Computed values

rev-vdW-DF2 run on TaNI4_ad on N-term. ε-TaN(10-11) finished: shortest bond from adsorbate Ta to surface N = 2.06 Å, shortest bond from adsorbate Ta to surface Ta = 2.90 Å, shortest bond from adsorbate I to surface Ta = 2.81 Å, shortest bond from adsorbate N to surface Ta = 2.11 Å, longest Ta-I bond length within the adsorbate = 3.17 Å, Ta-N bond length within the adsorbate = 1.89 Å